Simulation summary

Cu3SbSe3 (space group Pnma); r²SCAN+rVV10; crystallographic density Dx: 6.41 g/cm^3; energy above the lowest-energy combination of other phases: 34 meV atom⁻¹; E_coh: 3.50 eV atom⁻¹
EuRuIrAs2 (space group I-4m2); r2SCAN meta-GGA; crystallographic density Dx: 10.16 g/cm^3; E_coh: 5.04 eV atom⁻¹; DOS(EF): 0.44 per eV per atom
Rh2Ge (space group Pnma); DFT (PBE); crystallographic density Dx: 10.82 g/cm^3; energy above the lowest-energy combination of other phases: -42 meV atom⁻¹; E_coh: 5.51 eV atom⁻¹; DOS(EF): 0.89 per eV per atom [measured: density = 11.2 g/cm³ (PbCl2 type, X-ray)]
ThCr2Si2-type KNi2Se2 (space group I4/mmm); DFT (PBE); crystallographic density Dx: 5.09 g/cm^3; energy above the lowest-energy combination of other phases: 52 meV atom⁻¹; E_coh: 3.64 eV atom⁻¹; DOS(EF): 1.18 per eV per atom
MgGa3 (space group Pm-3m); DFT (PBE); crystallographic density Dx: 5.17 g/cm^3; energy above the lowest-energy combination of other phases: 13 meV atom⁻¹; E_coh: 2.43 eV atom⁻¹; DOS(EF): 0.33 per eV per atom
CrVW2O8 (space group Cmmm); r²SCAN+U; crystallographic density Dx: 7.67 g/cm^3; energy above the lowest-energy combination of other phases: -11 meV atom⁻¹
MgFe2Se4 (space group I-4); r²SCAN+rVV10; crystallographic density Dx: 4.36 g/cm^3; E_coh: 3.82 eV atom⁻¹
Cu2Be3Te4 (space group P-43m); r2SCAN meta-GGA; crystallographic density Dx: 5.54 g/cm^3; energy above the lowest-energy combination of other phases: 143 meV atom⁻¹; E_coh: 3.33 eV atom⁻¹
CsGeIO6 (space group P312); DFT (PBE); crystallographic density Dx: 4.51 g/cm^3; energy above the lowest-energy combination of other phases: 26 meV atom⁻¹; E_coh: 3.74 eV atom⁻¹
LiSi (space group I4_1/a); DFT (PBEsol); crystallographic density Dx: 1.90 g/cm^3; DOS(EF): 0.05 per eV per atom [measured: density = 1.852 g/cm³]
PtBrCl (space group Cm); r²SCAN+D4; crystallographic density Dx: 6.76 g/cm^3
SrZnSi (space group P6_3/mmc); DFT (PBE); crystallographic density Dx: 4.15 g/cm^3; energy above the lowest-energy combination of other phases: -65 meV atom⁻¹; E_coh: 2.87 eV atom⁻¹; DOS(EF): 0.22 per eV per atom [measured: density = 4.13 g/cm³ (Ni2In type, direct density measurement)]
URhC2 (space group P4/nmm); r2SCAN meta-GGA; crystallographic density Dx: 12.01 g/cm^3; energy above the lowest-energy combination of other phases: 205 meV atom⁻¹; E_coh: 6.69 eV atom⁻¹; DOS(EF): 0.10 per eV per atom
UGeAs (space group I4/mmm); r2SCAN meta-GGA; crystallographic density Dx: 9.96 g/cm^3; E_coh: 4.74 eV atom⁻¹; DOS(EF): 0.482 per eV per atom
FePO4 (space group C2); r2SCAN meta-GGA; crystallographic density Dx: 2.23 g/cm^3; energy above the lowest-energy combination of other phases: 32 meV atom⁻¹; E_coh: 5.32 eV atom⁻¹ [measured: FePO4 (α, trigonal, P3121): density = 3.05 g/cm³ (298 K, average of several determinations, X-ray crystal structure)]
HfPdAl (space group P-62m); r2SCAN meta-GGA; crystallographic density Dx: 9.98 g/cm^3; energy above the lowest-energy combination of other phases: -24 meV atom⁻¹; E_coh: 5.45 eV atom⁻¹; DOS(EF): 0.25 per eV per atom
Nb4Ir3B2 (space group Cmmm), NM calculation; DFT (PBE); crystallographic density Dx: 12.88 g/cm^3; E_coh: 7.54 eV atom⁻¹; DOS(EF): 0.69 per eV per atom
Ra2AcSbO6 (space group I4/m); DFT (PBEsol); crystallographic density Dx: 8.75 g/cm^3
TaFeP (space group F-43m); r2SCAN meta-GGA; crystallographic density Dx: 10.55 g/cm^3; energy above the lowest-energy combination of other phases: 171 meV atom⁻¹; E_coh: 5.90 eV atom⁻¹
CsPd2Br5 (space group C2/c); r²SCAN+rVV10; crystallographic density Dx: 5.13 g/cm^3; energy above the lowest-energy combination of other phases: 79 meV atom⁻¹; E_coh: 2.90 eV atom⁻¹
LiCuSc2Se4 (space group R3m); r2SCAN meta-GGA; crystallographic density Dx: 4.75 g/cm^3; energy above the lowest-energy combination of other phases: 13 meV atom⁻¹; E_coh: 4.50 eV atom⁻¹
CaFeO3 (space group R3); r2SCAN meta-GGA; crystallographic density Dx: 4.10 g/cm^3; energy above the lowest-energy combination of other phases: 109 meV atom⁻¹; E_coh: 5.22 eV atom⁻¹
V3As4O15 (space group P1); r²SCAN+U; crystallographic density Dx: 3.77 g/cm^3; energy above the lowest-energy combination of other phases: 43 meV atom⁻¹
YHf3N4 (space group Cmmm); r2SCAN meta-GGA; crystallographic density Dx: 11.58 g/cm^3; energy above the lowest-energy combination of other phases: 40 meV atom⁻¹; E_coh: 7.20 eV atom⁻¹; DOS(EF): 0.26 per eV per atom